r2SCAN+rVV10 gives cubic PbTiO3 (Pm-3m) a hole mass in the heaviest direction of 0.48 mₑ, a holes' distance to the next band at their edge of 1.15 eV, an electrons' least distance to the next band, among the states near their edge of 0.00 eV and a holes' least distance to the next band, among the states near their edge of 1.05 eV. r2SCAN meta-GGA gives trigonal BaZnO₂ (#152) a hole mass in the heaviest direction of 4.41 mₑ, a holes' distance to the next band at their edge of 0.08 eV, an electrons' least distance to the next band, among the states near their edge of 1.45 eV and a holes' least distance to the next band, among the states near their edge of 0.00 eV.